Simulation summary

Q: What does rev-vdW-DF2//r2SCAN+rVV10 give for the reaction La* + TiF4(g) → [1 Ti in La's place, with 1 F adsorbed]* + LaF3(g) at a top La atom (originally bonded to 6 O) on adsorbate-free hexagonal La$_{2}$O$_{3}$(0001) surface (1.20 nm^2 surface supercell) (remark: not checked against measurements)?
A: The reaction energy of the conversion is 0.25 eV.